Calculated properties

Calculations on Sr3BAsO3 [P63/mmc] with r²SCAN yield an average volume per atom of 19.6 Å³/atom.
With LDA, we obtain for SnI2 [C2/m] (remark: without LO-TO splitting) a highest Γ-point phonon frequency of 134 1/cm.
Calculations on Sr3CdS4 [Pm-3m] with r2SCAN+D4+SOC yield a ΔEf of -2.03 eV atom⁻¹.
With HSEsol, we obtain for SnC6Si [P3m1] a DOS near EF (about ±0.2 eV) of 0.123 states/eV per atom.
Calculations on kotulskite (PdTe) with HISS yield a lowest zone-centre optic mode frequency (negative when imaginary) of 78.56 1/cm.
Calculations on TiHfO4 [I41/a] (same cell size and shape as TiGeO4) with MS1 yield a calculated band gap of 3.81 eV. In the lab, TiHfO4 (orthorhombic, Pbcn) shows an optical gap of 3.42 eV (film, as deposited, indirect allowed transition, XPS Hf:Ti 0.48:0.52, optical absorption).
Calculations on Co3Ni [Pm-3m] (at 6 GPa) with HISS yield a net magnetic moment μ of 1.58 μ_B/atom.
Calculations on LaRh2Pd4 [I4/mmm] with MACE-MPA-0 (machine-learned potential) (remark: without LO-TO splitting) yield a highest Γ-point phonon frequency of 177 1/cm.
Calculations on Sc4LaBi3O12 [P1] with r²SCAN (remark: doubtful) yield an orientationally averaged effective hole mass (harmonic average) of 2.035 mₑ.
With WC, we obtain for ZrTiMn4 [F-43m] a net magnetic moment μ of 0.36 μ_B/atom.
With r²SCAN, we obtain for InGa3PAs3 [R3m] (uniaxially strained by +2% along [1-100]) a strain energy per atom of 3.168 meV per atom and a uniaxial normal stress (compression negative) of 2.158 GPa.
With PET-OMat-S (machine-learned potential), we obtain for Ti2RuCu [Fm-3m] a ΔEf of -0.37 eV atom⁻¹.
Calculations on LaPt5Al2 [I4/mmm] with optB88-vdW yield a DOS near EF (about ±0.2 eV) of 0.290 states/eV per atom.
With r²SCAN, we obtain for ZnCdO2 [P4/mmm] (+3.6% uniaxial deformation along [001], cell otherwise fixed) a DOS near EF (about ±0.2 eV) of 0.050 states/eV per atom, a strain energy per atom of 9.652 meV per atom and a uniaxial normal stress (compression negative) of 6.928 GPa.
Calculations on GeSi7C2 [R3m] (under 6 GPa pressure) with r²SCAN (remark: without LO-TO splitting) yield a highest Γ-point phonon frequency of 791 1/cm.
Calculations on Ra2AsI [R-3m] (-3% uniaxial deformation along [11-20], cell otherwise fixed) with r2SCAN+D3(BJ) yield a strain energy per atom of 6.109 meV per atom and a uniaxial normal stress (compression negative) of -1.475 GPa.
With r²SCAN, we obtain for MgSc2N [R-3m] a product of resistivity and electron mean free path in the ab plane of 13.87 10⁻¹⁶ Ω m² and a ρλ figure of merit for c-axis transport of 29.61 10⁻¹⁶ Ω m².
With MACE-MPA-0 (machine-learned potential), we obtain for LaYPt2 [Amm2] (-0.8% biaxial strain parallel to (001)) a lowest zone-centre optic mode frequency (negative when imaginary) of 63.60 1/cm.
With PET-OMAD-S+D3(BJ) (machine-learned potential), we obtain for YSc2In2N5 [R-3m] (-0.75% biaxial strain parallel to (0001)) an average volume per atom of 11.9 Å³/atom.
Calculations on CaO2 [C2/c] (uniaxially strained by +3% along [010]) with LDA yield an average volume per atom of 11.9 Å³/atom.
With MACE-MPA-0 (machine-learned potential), we obtain for Mg2Cu2AsP [Imma] a ΔEf of -0.38 eV atom⁻¹.
Calculations on MgScZnPt [P4mm] with PBEsol (remark: without LO-TO splitting) yield a highest Γ-point phonon frequency of 282 1/cm.
Calculations on LaGaSe2 [P21] (under 2 GPa pressure) with HISS+SOC yield a calculated band gap of 1.25 eV.
Calculations on K6B2As3P [P1] with HISS (remark: doubtful: it includes the strain energy of another functional's geometry) yield a ΔE_mix vs. C2/c K3BP2 and C2/c K3BAs2 of 0.140 meV per atom.